Simulation summary

Calculations on the initial uptake of RuO4 with no inhibitor on bare Ru(0001) versus hydroxylated monoclinic HfO2(-111), with 2.3 terminal OH and 2.3 bridging OH per nm² (at 10 Pa precursor) with transition-state theory on rev-vdW-DF2//r2SCAN+rVV10 (no better than guessing on published processes) (remark: this method missed its lab check on sticking probabilities; first steps on ideal surfaces, not a film's selectivity; the limits are for a further step that takes 1 s or no time; this approach missed its lab check on selectivity; uptake on Ru(0001) may be too high; uptake on crystalline HfO2 may be too low) yield a lower limit of log10 of the uptake rate on Ru(0001) over that on crystalline HfO2 (150 °C) of 5.1, a lower limit of log10 of the uptake rate on Ru(0001) over that on crystalline HfO2 (250 °C) of 5.0, a lower limit of log10 of the uptake rate on Ru(0001) over that on crystalline HfO2 (350 °C) of 5.0, a upper limit of log10 of the uptake rate on Ru(0001) over that on crystalline HfO2 (150 °C) of 11.0, a upper limit of log10 of the uptake rate on Ru(0001) over that on crystalline HfO2 (250 °C) of 12.3 and a upper limit of log10 of the uptake rate on Ru(0001) over that on crystalline HfO2 (350 °C) of 13.2.